clean α-Al2O3(0001) slab, surface Al atom (bonded to 5 O; 0.6 Å below the adsorbate-free surface's top heavy atom) beside reacted ZnMe2 (split into CH3Zn (on O) and CH3 (on Al)), coverage 0.73 per nm²
functional: HSE06 ΔSCF on r2SCAN+rVV10 geometries
remark: its lab check passed, but had no case like this; other products may be lower
binding energy offset of the aluminum 2p3/2 photoemission peak from the substrate's own peak: -0.16 eV

bare NiAl(110), surface Al atom (bonded to 6 Ni and 2 Al, and to F of the adsorbate; 0.2 Å above the adsorbate-free surface's top heavy atom) beside reacted CF3 (split into CF2 (on Ni) and F (on Al)), coverage 1.08 per nm²
functional: r2SCAN ΔSCF on r2SCAN+rVV10 geometries
remark: its lab check passed, but had no case like this; other products may be lower
binding energy offset of the aluminum 2p3/2 photoemission peak from the substrate's own peak: 0.37 eV
initial-state component of the Al 2p3/2 binding energy shift with respect to the substrate line: 0.22 eV
screening component of the substrate-referenced aluminum 2p3/2 binding-energy shift: 0.15 eV